Calculated properties

formula & system & theory & shortest Mo-F distance (center to ligand) [Å] & longest Mo-F distance (center to ligand) [Å] & Mo-N distance [Å] & smallest F-Mo-F angle [degrees] & largest F-Mo-F angle [degrees] & smallest F-Mo-N angle [degrees] \\
\hline
gaseous MoF5(hmds)⁻ & doublet, anion of: (bis(trimethylsilyl)amido)pentafluoromolybdenum & ωB97X-D3(BJ) & 1.874 & 1.925 & 2.020 & 87 & 179 & 90 \\